First-principles data

crystal  symmetry  case  functional  remark  result
Pr-In-Sn compound Pr3In2Sn3  Cmcm, #63  (111) surface plane  r2SCAN  -  E_vac − EF 4.0 eV
orthorhombic lanthanum dititanate  Cmc21, #36  -  TASK  -  calculated Eg,dir^TASK − Eg,fund^TASK 0.14 eV
strontium calcium magnesium arsenide (SrCaMgAs2)  Cmc21, #36  -  DD-r2SCANH with spin-orbit coupling  -  calculated band gap 1.8 eV
Hf4PdAg  P4/mmm  -  r2SCAN  -  current spin polarization (I_maj − I_min)/(I_maj + I_min) 0.00 %; lowest intraband plasma frequency over all polarization directions 2.80 eV; largest principal plasma frequency 4.10 eV; product of bulk resistivity and electron mean free path 17.9 10⁻¹⁶ Ω m²; ρλ along the best axis 14.2 10⁻¹⁶ Ω m²; ρλ along the worst axis 36.9 10⁻¹⁶ Ω m²
K2Dy(CO3)(PO4)  P21/m, #11  -  r2SCAN  -  maximum zone-center phonon frequency without the nonanalytic correction 1628 cm⁻¹; Raman scattering efficiency of the strongest peak in the 700–1400 cm⁻¹ range 16.6 10⁻⁹ per cm and steradian; Raman area ratio A_peak/A_total (strongest peak within 700–1400 cm⁻¹ over full spectrum) 11 %; combined scattering efficiency of all Raman peaks from 700 to 1400 cm⁻¹ (longitudinal optical phonons omitted) 49.7 10⁻⁹ per cm and steradian
sodium tin phosphide (NaSnP)  P63mc, #186  -  HSE06+D3  -  E_form -0.4 eV per atom
zinc hafnium nitride (ZnHfN2)  P3m1, #156  -  Slack's formula on r2SCAN's elastic constants  -  lattice thermal conductivity at room temperature from the Slack model 19.2 W/(m K)
HgAs2O6  P-31m  -  r2SCAN  -  ρ 7.16 g/cm3; decomposition energy ΔEd (compound minus competing phases) -55 meV/atom; cohesive energy per atom 3.72 eV per atom
La4NCl5  C2/m  -  vdW-DF3-opt2  -  ρ 4.76 g/cm3; decomposition energy ΔEd (compound minus competing phases) 29 meV/atom; total density of states (TDOS) at EF 0.09 per eV per atom
pilsenite (Bi4Te3)  R-3m, #166  -  Meep, on r2SCAN+rVV10  -  wire grid polarizer contrast ratio at 193 nm 10.2 dB; WGP transmission T (λ = 193 nm) 23 %
barium lanthanum gallium oxide (BaLaGaO4)  P212121, #19  -  r2SCAN  -  magnetic moment per atom 0.0 μB per atom
In2GeS  I-42d  -  r2SCAN, of the electrons alone, at long wavelengths  -  double refraction 0.241; n 3.454
LaMg2P2  P-3m1  -  PBEsol  -  bulk elastic modulus 74 GPa
BaNb6O16  Amm2  -  r2SCANh  without LO-TO splitting  highest optical phonon frequency at Γ 895 cm⁻¹
strontium zirconium oxide (Sr2Zr7O16)  R-3, #148  -  r2SCAN  -  electronic contribution to the dielectric constant from r2SCAN 4.47
Hf3C2N  Immm, #71  spin-orbit: if heavy  the Boltzmann equation for a metal (on r2SCAN's electron-phonon coupling, with PBEsol's spin-orbit correction)  -  phonon contribution to the electrical resistivity at room temperature at the r2SCAN level, with any spin-orbit coupling (SOC) correction included 11.53 micro-ohm cm; phonon-limited resistivity at room temperature along the most conductive direction (r2SCAN, with any spin-orbit correction) 10.63 micro-ohm cm; maximum-to-minimum directional resistivity ratio from r2SCAN with any spin-orbit coupling correction 1.17; electron λ_mfp (300 K, r2SCAN, any SOC correction applied) 12.4 nm; τ_Drude (300 K, r2SCAN, SOC-corrected where applicable) 12.6 fs; r2SCAN resistivity of a square wire of width 8 nm at room temperature, including any spin-orbit correction 18.6 micro-ohm cm